Simulation summary

At the r2SCAN meta-GGA level, the 193Ir Mössbauer spectrum of Sc3IrGa2Al3 in P-62m shows a chemical isomer shift of Ir relative to iridium metal of 0.98 mm/s.
At the r2SCAN meta-GGA level, Ir-193 Moessbauer spectrometry of Cu2IrNi3 in Fddd shows a chemical isomer shift of Ir relative to iridium metal of 0.88 mm/s.